{"compound": "AlF2I* → AlFI* + F* on D0₂₃-ZrAl3(110), Al-terminated", "method": "RPBE//rev-vdW-DF2", "forward barrier E_a,fwd, referenced to the adsorbed reactant [eV]": 0.45, "E_TS relative to the gas-phase reactant [eV]": -1.26}
{"compound": "water-solvated [Ce(C2H5O7P2)(OH)(H2O)4] complex", "system": "dodecahedral, singlet, ligand bound by 3 phosphoryl O, protonated at alcohol O and phosphoryl O; ligand, in any protonation state: 1-hydroxyethane-1,1-diphosphonate", "method": "B3LYP-D4/C-PCM with 12 explicit outer waters", "d_av(Ce–O_phosphoryl) [Å]": 2.393, "mean Ce–OH bond distance [Å]": 2.157, "mean bond length ⟨Ce–O_w⟩ [Å]": 2.503, "number of hydrogen bonds accepted from the solute by outer-shell water molecules": 9, "number of hydrogen bonds accepted from outer-sphere water molecules": 9}